Relaxed structures from a DFT study of the Se vacancy at the Se core of the 30° Shockley partial in ZnSe (F-43m)

They can include metastable forms and reference structures, such as a clean host or a free molecule. Learned potentials proposed many of the starting structures, and made any amorphous part.

The defect in the dipole's cell (Se287Zn288, charge +2), relaxed in r2SCAN:
575
Lattice="21.4935 -19.6491 0.9503 20.2659 19.6491 -1.1305 0 0 16.0278" pbc="T T T"
Se 11.003 9.368 -0.524
Zn 27.236 10.236 -0.533
Se 27.236 12.673 -0.5
Se 15.696 6.111 -0.367
Zn 24.958 6.963 -0.413
Se 17.985 9.381 -0.374
Se 24.936 9.405 -0.435
Zn 13.328 10.182 -0.43
Zn 20.298 10.199 -0.375
Se 13.349 12.655 -0.43
Se 20.297 12.653 -0.355
Zn 15.678 13.462 -0.361
Zn 22.606 13.474 -0.387
Zn 22.729 3.681 -0.264
Se 22.666 6.127 -0.348
Zn 18.011 6.925 -0.339
Se 22.626 15.925 -0.324
Zn 18.058 16.761 -0.268
Se 20.44 2.851 -0.239
Se 25.246 -0.43 -0.067
Zn 20.61 0.405 -0.082
Zn 27.49 0.46 -0.092
Se 16.162 -3.688 0.13
Zn 18.459 -2.866 0.076
Zn 25.427 -2.888 0.124
Se 30.2 -3.634 0.235
Zn 11.563 -2.903 0.187
Se 13.916 -6.959 0.314
Se 27.864 -6.963 0.256
Zn 30.183 -6.137 0.331
Zn 9.311 -6.237 0.501
Se 9.309 -3.799 0.544
Zn 32.549 -2.917 0.575
Se 37.22 -3.721 0.661
Zn 4.659 -2.881 0.781
Se 39.683 -0.426 0.811
Se 32.766 -0.42 0.854
Zn 37.403 0.417 0.857
Se 4.65 -0.439 0.985
Zn 2.403 0.437 0.978
Se 37.581 2.865 1.057
Zn 5.135 3.646 1.237
Zn 33.082 3.795 1.2
Se 33.067 6.212 1.265
Zn 30.74 0.668 1.403
Zn 7.52 6.891 1.424
Se 9.954 2.81 1.547
Se 30.755 3.034 1.451
Zn 28.414 7.026 1.454
Se 28.409 9.454 1.461
Zn 26.068 13.475 1.52
Zn 12.273 3.651 1.642
Se 12.201 6.111 1.56
Se 26.134 6.157 1.587
Zn 14.523 6.924 1.626
Se 14.504 9.386 1.582
Se 21.464 9.389 1.626
Zn 16.825 10.195 1.628
Zn 23.769 10.213 1.577
Se 16.835 12.656 1.643
Se 23.762 12.659 1.6
Se 16.958 2.853 1.737
Se 23.901 2.853 1.748
Zn 26.163 3.72 1.663
Se 19.19 6.12 1.671
Zn 21.494 6.94 1.655
Zn 19.154 13.475 1.656
Se 19.196 15.932 1.726
Zn 21.513 16.769 1.704
Se 7.968 -0.562 1.777
Zn 19.262 3.668 1.753
Se 14.826 -0.418 1.927
Se 21.782 -0.424 1.935
Se 28.708 -0.412 1.937
Zn 10.14 0.375 1.93
Zn 17.125 0.406 1.903
Zn 24.064 0.409 1.919
Se 24.254 -16.773 2.122
Zn 19.637 -15.942 2.138
Se 19.629 -3.684 2.088
Se 26.639 -3.683 2.148
Zn 14.98 -2.863 2.117
Zn 21.933 -2.875 2.083
Se 19.702 -13.493 2.208
Se 26.67 -13.539 2.247
Zn 22.024 -12.674 2.198
Se 22.043 -10.219 2.212
Zn 17.418 -9.391 2.241
Zn 24.365 -9.415 2.236
Se 24.356 -6.953 2.193
Se 17.385 -6.946 2.213
Zn 26.676 -6.158 2.242
Zn 19.694 -6.135 2.173
Se 12.682 -3.685 2.231
Zn 28.959 -2.9 2.195
Zn 15.124 -12.64 2.287
Se 29.022 -10.278 2.33
Se 15.104 -10.205 2.316
Zn 12.745 -6.129 2.311
Zn 31.337 -9.443 2.414
Se 31.35 -6.958 2.355
Zn 10.459 -9.397 2.471
Se 10.445 -6.961 2.515
Zn 33.685 -6.18 2.518
Zn 8.068 -2.824 2.512
Se 33.728 -3.7 2.582
Se 5.801 -3.737 2.729
Zn 36.08 -2.901 2.669
Se 36.231 -0.434 2.849
Zn 40.821 0.425 2.84
Zn 6.114 0.415 2.926
Zn 33.987 0.462 2.879
Se 1.338 -0.421 2.99
Zn 36.476 3.718 3.073
Se 6.33 2.852 3.247
Se 34.152 2.889 3.181
Zn 31.912 7.026 3.285
Se 29.593 6.237 3.444
Zn 8.703 3.606 3.483
Zn 29.556 3.827 3.47
Se 8.688 6.084 3.452
Zn 11.012 6.915 3.547
Se 11.011 9.391 3.484
Zn 27.24 10.257 3.477
Se 27.23 12.694 3.511
Se 15.705 6.123 3.641
Zn 24.96 6.972 3.594
Se 17.994 9.391 3.634
Se 24.941 9.414 3.573
Zn 13.336 10.194 3.578
Zn 20.307 10.211 3.632
Se 13.353 12.665 3.578
Zn 15.683 13.467 3.647
Zn 22.625 13.496 3.617
Se 13.466 2.853 3.676
Se 27.337 2.888 3.671
Zn 15.78 3.668 3.728
Zn 22.73 3.683 3.743
Se 22.669 6.13 3.66
Zn 18.02 6.935 3.669
Se 20.313 12.665 3.652
Se 22.662 15.949 3.688
Zn 18.063 16.761 3.74
Se 20.442 2.852 3.769
Se 11.368 -0.434 3.916
Se 18.304 -0.416 3.919
Se 25.248 -0.43 3.939
Zn 13.657 0.408 3.919
Zn 20.598 0.404 3.917
Zn 27.491 0.462 3.915
Se 20.771 -16.774 4.133
Zn 23.103 -15.944 4.128
Se 16.146 -3.681 4.122
Se 23.121 -3.689 4.099
Zn 18.446 -2.864 4.076
Zn 25.43 -2.888 4.131
Se 23.176 -13.491 4.199
Zn 18.567 -12.665 4.22
Zn 25.508 -12.692 4.239
Se 18.57 -10.217 4.239
Se 25.533 -10.228 4.244
Zn 20.887 -9.404 4.216
Se 20.865 -6.95 4.18
Zn 16.216 -6.127 4.213
Zn 23.179 -6.147 4.189
Se 30.202 -3.629 4.242
Zn 11.502 -2.869 4.232
Se 16.248 -13.489 4.278
Zn 13.943 -9.383 4.324
Zn 27.86 -9.428 4.315
Se 27.865 -6.95 4.261
Se 13.91 -6.944 4.305
Zn 30.185 -6.13 4.339
Se 11.629 -10.194 4.454
Zn 9.253 -6.085 4.503
Se 9.199 -3.636 4.519
Zn 32.552 -2.913 4.584
Se 37.224 -3.718 4.669
Zn 4.71 -2.861 4.759
Se 39.677 -0.427 4.83
Se 4.875 -0.406 4.877
Se 32.768 -0.417 4.863
Zn 37.4 0.419 4.87
Zn 2.58 0.431 4.954
Se 37.584 2.867 5.065
Zn 5.12 3.693 5.22
Zn 33.084 3.794 5.206
Se 33.07 6.211 5.267
Zn 30.74 0.669 5.411
Zn 7.509 6.938 5.423
Se 9.925 2.824 5.522
Se 30.756 3.035 5.457
Zn 28.415 7.031 5.46
Se 28.409 9.459 5.466
Zn 26.078 13.509 5.531
Zn 12.244 3.656 5.642
Se 12.2 6.119 5.568
Se 26.136 6.159 5.593
Zn 14.523 6.927 5.633
Se 14.507 9.39 5.589
Se 21.47 9.397 5.633
Zn 16.828 10.2 5.634
Zn 23.775 10.227 5.583
Se 16.842 12.661 5.649
Se 23.773 12.674 5.61
Se 16.965 2.856 5.748
Zn 26.164 3.723 5.669
Se 19.194 6.125 5.68
Zn 21.497 6.947 5.662
Zn 19.162 13.482 5.66
Se 19.209 15.939 5.731
Zn 21.528 16.783 5.704
Se 23.902 2.854 5.754
Zn 19.267 3.673 5.763
Se 14.838 -0.413 5.931
Se 21.781 -0.424 5.931
Se 28.708 -0.411 5.944
Zn 10.252 0.388 5.897
Zn 17.131 0.406 5.907
Zn 24.063 0.409 5.921
Se 24.268 -16.768 6.12
Zn 19.642 -15.942 6.146
Se 19.625 -3.684 6.085
Zn 14.969 -2.859 6.115
Zn 21.929 -2.875 6.086
Se 19.706 -13.493 6.217
Se 26.666 -13.498 6.248
Zn 22.029 -12.672 6.208
Se 22.047 -10.218 6.221
Zn 17.419 -9.391 6.245
Zn 24.37 -9.416 6.245
Se 24.358 -6.953 6.202
Se 17.385 -6.946 6.212
Zn 19.694 -6.134 6.177
Se 12.677 -3.692 6.225
Se 26.64 -3.683 6.157
Zn 28.96 -2.898 6.203
Zn 15.125 -12.638 6.291
Se 15.105 -10.203 6.315
Se 29.02 -10.241 6.337
Zn 26.678 -6.158 6.253
Zn 12.739 -6.129 6.309
Zn 31.343 -9.432 6.425
Se 31.354 -6.948 6.364
Zn 10.452 -9.369 6.458
Se 10.426 -6.932 6.476
Zn 33.688 -6.175 6.527
Se 33.732 -3.696 6.59
Zn 8.129 -2.838 6.625
Se 5.831 -3.7 6.74
Zn 36.084 -2.9 6.678
Zn 40.871 0.421 6.826
Se 1.403 -0.408 6.949
Se 8.195 -0.424 6.927
Se 36.233 -0.433 6.86
Zn 5.963 0.467 6.922
Zn 33.988 0.463 6.889
Zn 36.479 3.719 7.081
Se 6.281 2.895 7.232
Se 34.154 2.89 7.188
Zn 31.911 7.026 7.282
Zn 8.664 3.655 7.447
Se 8.672 6.119 7.442
Se 29.592 6.236 7.449
Zn 29.555 3.826 7.475
Se 11.011 9.387 7.493
Zn 27.237 10.252 7.482
Se 27.233 12.687 7.517
Se 15.701 6.123 7.649
Zn 11.008 6.909 7.557
Zn 24.96 6.971 7.6
Se 17.991 9.39 7.641
Se 24.938 9.413 7.58
Zn 13.335 10.192 7.586
Zn 20.305 10.21 7.638
Se 13.356 12.664 7.585
Zn 22.622 13.494 7.622
Se 13.464 2.849 7.67
Se 27.336 2.887 7.677
Zn 15.775 3.669 7.735
Se 22.669 6.131 7.667
Zn 18.016 6.935 7.677
Se 20.311 12.664 7.659
Zn 15.685 13.467 7.653
Se 22.656 15.946 7.694
Zn 18.071 16.764 7.744
Se 20.445 2.853 7.777
Zn 22.732 3.684 7.75
Se 11.456 -0.44 7.95
Se 18.323 -0.417 7.917
Se 25.244 -0.43 7.944
Zn 20.611 0.405 7.919
Zn 27.488 0.461 7.921
Zn 13.713 0.415 7.954
Se 20.78 -16.776 8.138
Zn 23.112 -15.948 8.13
Se 16.15 -3.687 8.114
Se 23.117 -3.689 8.104
Zn 18.448 -2.865 8.077
Zn 25.427 -2.888 8.138
Se 23.181 -13.493 8.207
Zn 18.568 -12.664 8.227
Se 18.57 -10.216 8.245
Zn 20.887 -9.403 8.224
Se 20.862 -6.95 8.186
Zn 16.216 -6.131 8.211
Zn 23.177 -6.148 8.196
Zn 11.535 -2.861 8.248
Se 16.249 -13.487 8.283
Zn 25.512 -12.686 8.254
Se 25.534 -10.223 8.258
Zn 13.943 -9.39 8.324
Zn 27.862 -9.43 8.337
Se 13.911 -6.954 8.298
Se 27.865 -6.95 8.275
Zn 30.185 -6.13 8.348
Se 30.201 -3.628 8.25
Se 11.625 -10.195 8.438
Zn 9.279 -6.153 8.514
Se 9.265 -3.727 8.578
Zn 32.551 -2.914 8.591
Se 37.231 -3.716 8.676
Zn 4.7 -2.855 8.755
Se 39.706 -0.424 8.822
Se 4.811 -0.405 8.91
Se 32.764 -0.417 8.868
Zn 37.421 0.418 8.871
Zn 2.539 0.433 8.976
Zn 9.395 0.288 9.114
Se 37.589 2.866 9.072
Zn 5.11 3.689 9.234
Zn 33.082 3.795 9.21
Se 33.067 6.212 9.269
Zn 30.736 0.668 9.416
Se 9.832 2.755 9.429
Se 30.754 3.033 9.463
Zn 7.519 6.903 9.454
Zn 28.412 7.022 9.466
Se 28.408 9.449 9.472
Zn 26.074 13.489 9.533
Zn 12.192 3.558 9.632
Se 12.173 6.051 9.569
Se 26.133 6.155 9.599
Zn 14.491 6.895 9.639
Se 14.494 9.366 9.596
Se 21.466 9.394 9.64
Zn 16.815 10.186 9.641
Zn 23.77 10.22 9.59
Se 23.768 12.666 9.616
Zn 26.164 3.719 9.676
Se 19.192 6.124 9.686
Zn 21.496 6.944 9.669
Se 16.834 12.65 9.656
Zn 19.154 13.475 9.666
Se 19.204 15.933 9.74
Zn 21.524 16.772 9.71
Se 16.966 2.855 9.753
Se 23.902 2.852 9.762
Zn 19.267 3.674 9.769
Se 14.909 -0.43 9.933
Se 21.781 -0.424 9.942
Zn 17.18 0.409 9.915
Zn 24.063 0.408 9.93
Se 28.705 -0.412 9.951
Se 24.255 -16.768 10.135
Se 19.623 -3.683 10.091
Zn 14.989 -2.876 10.116
Zn 21.928 -2.875 10.092
Zn 19.648 -15.946 10.152
Se 19.707 -13.495 10.224
Zn 22.031 -12.678 10.215
Se 22.045 -10.221 10.229
Se 24.355 -6.954 10.212
Se 17.38 -6.944 10.217
Zn 19.69 -6.133 10.183
Se 12.708 -3.719 10.236
Se 26.637 -3.683 10.165
Zn 28.958 -2.899 10.21
Se 26.666 -13.504 10.267
Zn 15.123 -12.64 10.296
Se 15.102 -10.204 10.319
Zn 17.416 -9.389 10.25
Zn 24.367 -9.417 10.257
Zn 26.675 -6.158 10.264
Zn 12.759 -6.147 10.312
Se 29.022 -10.266 10.355
Zn 31.339 -9.44 10.432
Se 31.352 -6.955 10.372
Zn 10.463 -9.419 10.463
Se 10.458 -6.99 10.477
Zn 33.686 -6.179 10.533
Se 33.73 -3.699 10.595
Zn 8.094 -2.823 10.567
Se 5.817 -3.721 10.737
Zn 36.081 -2.901 10.68
Zn 40.862 0.419 10.842
Se 36.232 -0.433 10.854
Zn 6.046 0.384 10.895
Zn 33.987 0.465 10.89
Se 1.393 -0.418 10.974
Se 8.242 -0.489 11.051
Zn 36.477 3.72 11.085
Se 6.267 2.836 11.239
Se 34.152 2.891 11.194
Zn 31.914 7.011 11.293
Zn 8.65 3.512 11.41
Zn 29.555 3.82 11.483
Se 8.683 6.016 11.461
Se 29.592 6.229 11.456
Zn 10.996 6.881 11.547
Se 11.004 9.363 11.496
Zn 27.237 10.239 11.489
Se 27.235 12.678 11.524
Zn 24.959 6.965 11.607
Se 17.985 9.382 11.647
Se 24.937 9.407 11.585
Zn 13.327 10.178 11.589
Zn 20.298 10.203 11.644
Se 13.348 12.652 11.59
Zn 22.614 13.486 11.624
Se 13.443 2.804 11.67
Se 27.335 2.884 11.685
Zn 15.747 3.65 11.729
Se 15.691 6.108 11.652
Se 22.668 6.128 11.674
Zn 18.006 6.925 11.68
Se 20.304 12.659 11.666
Zn 15.677 13.459 11.658
Se 22.65 15.94 11.707
Zn 18.057 16.757 11.748
Se 11.503 -0.524 11.837
Se 20.445 2.851 11.783
Zn 22.732 3.682 11.757
Se 18.326 -0.417 11.945
Zn 13.725 0.336 11.927
Zn 20.614 0.404 11.935
Zn 27.488 0.459 11.929
Se 25.243 -0.431 11.953
Zn 23.11 -15.952 12.144
Se 16.16 -3.687 12.13
Se 23.115 -3.689 12.112
Zn 18.456 -2.865 12.088
Zn 25.425 -2.889 12.145
Se 20.779 -16.779 12.151
Se 23.179 -13.498 12.22
Zn 18.565 -12.663 12.231
Zn 20.882 -9.403 12.229
Se 20.858 -6.949 12.192
Zn 16.221 -6.132 12.225
Zn 23.173 -6.147 12.204
Se 16.245 -13.486 12.29
Zn 25.51 -12.696 12.268
Se 18.565 -10.215 12.252
Se 25.533 -10.232 12.27
Zn 13.946 -9.399 12.333
Zn 27.862 -9.438 12.344
Se 13.917 -6.962 12.313
Se 27.864 -6.958 12.282
Se 30.2 -3.632 12.257
Zn 11.631 -2.866 12.294
Zn 30.183 -6.134 12.355
Se 11.632 -10.212 12.454
Zn 9.305 -6.219 12.492
Se 9.317 -3.781 12.497
Zn 32.55 -2.915 12.597
Se 37.22 -3.724 12.681
Zn 4.693 -2.887 12.745
Se 39.675 -0.429 12.82
Se 4.856 -0.428 12.939
Se 32.768 -0.418 12.874
Zn 37.398 0.419 12.872
Zn 2.546 0.413 12.989
Se 37.582 2.866 13.078
Zn 5.124 3.664 13.238
Zn 33.082 3.794 13.22
Se 33.066 6.211 13.285
Zn 30.739 0.666 13.424
Zn 7.525 6.875 13.442
Se 9.904 2.731 13.522
Se 30.754 3.032 13.471
Zn 28.412 7.015 13.473
Se 28.408 9.442 13.479
Zn 26.055 13.453 13.543
Zn 12.243 3.628 13.636
Se 12.184 6.086 13.576
Se 26.132 6.152 13.607
Zn 14.51 6.907 13.645
Se 14.495 9.372 13.602
Se 21.461 9.389 13.646
Zn 16.816 10.187 13.648
Zn 23.768 10.207 13.596
Se 23.753 12.656 13.622
Zn 26.163 3.716 13.684
Se 19.187 6.12 13.69
Zn 21.492 6.939 13.675
Se 16.83 12.649 13.662
Zn 19.148 13.471 13.674
Se 19.188 15.929 13.744
Zn 21.501 16.772 13.718
Zn 10.719 0.458 13.801
Se 16.958 2.852 13.752
Se 23.901 2.851 13.769
Zn 19.261 3.67 13.771
Zn 17.164 0.409 13.939
Zn 24.064 0.407 13.94
Se 14.886 -0.429 13.971
Se 21.782 -0.424 13.956
Se 28.706 -0.413 13.958
Se 19.625 -3.683 14.105
Zn 15.022 -2.868 14.14
Zn 21.929 -2.875 14.102
Se 24.265 -16.784 14.151
Zn 19.639 -15.942 14.158
Se 19.701 -13.493 14.229
Zn 22.024 -12.673 14.22
Se 22.041 -10.219 14.235
Se 24.354 -6.955 14.217
Se 17.381 -6.945 14.231
Zn 19.691 -6.134 14.193
Se 26.637 -3.685 14.171
Zn 28.957 -2.901 14.216
Se 26.67 -13.531 14.278
Zn 15.122 -12.639 14.306
Se 15.099 -10.204 14.335
Zn 17.414 -9.391 14.26
Zn 24.364 -9.418 14.263
Zn 12.763 -6.183 14.333
Zn 26.674 -6.159 14.268
Se 12.746 -3.746 14.266
Se 29.024 -10.29 14.356
Zn 31.337 -9.452 14.434
Se 31.349 -6.965 14.376
Zn 10.465 -9.432 14.475
Se 10.457 -7.003 14.494
Zn 33.683 -6.184 14.539
Zn 8.152 -3.515 14.54
Se 33.727 -3.703 14.602
Zn 36.078 -2.903 14.689
Se 5.789 -3.724 14.756
Zn 40.82 0.424 14.833
Se 36.231 -0.436 14.866
Zn 33.987 0.462 14.9
Se 1.34 -0.418 14.959
Zn 5.535 0.535 15.044
Zn 36.475 3.719 15.093
Se 34.151 2.889 15.203
Se 6.326 2.801 15.254
Zn 31.911 7.021 15.307
Zn 8.759 3.534 15.523
Zn 29.556 3.823 15.491
Se 8.682 6.021 15.47
Se 29.592 6.232 15.466
Zn 11.001 6.889 15.566
Se 13.451 2.832 15.683
Se 27.336 2.885 15.693
Zn 15.769 3.653 15.738
Zn 13.663 0.381 15.927
Se 11.35 -0.457 15.955
Se 18.32 -0.419 15.958
Se 23.117 -3.688 16.12
Se 20.77 -16.776 16.155
Zn 23.103 -15.947 16.151
Se 23.175 -13.495 16.221
Zn 18.563 -12.663 16.24
Zn 20.882 -9.402 16.237
Se 20.86 -6.949 16.201
Zn 16.221 -6.133 16.239
Zn 23.175 -6.146 16.21
Se 16.244 -13.487 16.299
Zn 25.509 -12.701 16.273
Se 18.565 -10.215 16.26
Se 25.533 -10.237 16.271
Zn 27.863 -9.444 16.341
Zn 13.944 -9.397 16.351
Se 11.626 -10.2 16.478
